- SrAg2Al2 (space group I4/mmm), (100) surface, 8.7 Å film: HISS workfunction 3.48 eV
- LaSnSe (space group P4/nmm), (100) surface, 8.4 Å film: r²SCAN+SOC workfunction 4.11 eV
- InAuZrTe3, (010) film, about 8 Å thick (on the ordered crystal's own axes): PBEsol workfunction 4.05 eV
- Ru4Ni (001) surface (space group Immm), slab thickness = 13.1 Å: r²SCAN+rVV10 workfunction 4.55 eV
- Pd2AuBi, (110) film, about 9 Å thick, with Cu for the outermost Au: HSE12s workfunction 4.53 eV
- Pd3ZnIn2 (space group P4/mmm), (101) surface, 6.0 Å film: PBEsol workfunction 4.35 eV
- ZrVSe4 (100) surface (space group P21), slab thickness = 11.1 Å: PBEsol (remark: doubtful: the cells may differ in a second way, such as a distortion that only some of them made, so their differences needn't come from the stated change) workfunction 5.25 eV
- BaSrIrGa (11-20) surface (space group R3m), slab thickness = 4.3 Å: r2SCAN workfunction 2.44 eV
- Pt2AuZn6 (001) surface (space group C2/m), slab thickness = 15.7 Å: BEEF-vdW workfunction 4.14 eV
- BaSrPdAl (space group R3m), (11-20) surface, 6.6 Å film: HSE06 workfunction 2.59 eV
- LiNbOsSn (110) surface (space group F-43m), slab thickness = 13.4 Å: rev-vdW-DF2 workfunction 4.14 eV
- Fe8Ga (110) surface (space group I4/mmm), slab thickness = 11.9 Å: BEEF-vdW workfunction 4.86 eV
- Ti2ZnN MAX phase (10-10) surface, slab thickness = 12.9 Å: r²SCAN+D3(BJ)-ATM workfunction 3.95 eV
- RhNiZn2 (space group Fm-3m), (110) surface, 8.2 Å film: vdW-DF3-opt2 workfunction 4.94 eV
- Y3RhIn2Al3 (10-10) surface (space group P-62m), slab thickness = 18.5 Å: r2SCAN workfunction 3.54 eV
- ScZr4N5 (space group I4/m), (110) surface, 20.3 Å film: r2SCAN workfunction 2.17 eV
- HfSe (100) surface (space group I41md), slab thickness = 5.3 Å: PBEsol workfunction 4.15 eV
- WAg (100) surface (space group Cmme), slab thickness = 6.3 Å: LDA workfunction 4.48 eV
- Mn3B2 (101) surface (space group P4/mbm), slab thickness = 7.7 Å: EV93 (remark: doubtful) workfunction 3.73 eV
- Zr2TiMoSe8 (space group C2/m), sheet, 1 layer: rVV10 workfunction 5.32 eV
- Mn2Pd6Ag (space group C2/m), (001) surface, 7.8 Å film: HSE03 (remark: not the ground state) workfunction 4.72 eV
- UBiTe (100) surface (space group P4/nmm), slab thickness = 10.9 Å: PBEsol workfunction 3.93 eV
- MoGeO2 (11-20) surface (space group R-3m), slab thickness = 8.4 Å: BLYP workfunction 3.37 eV
- FeCoHfSi2 (100) surface (space group I-4m2), slab thickness = 3.8 Å: PBEsol workfunction 4.53 eV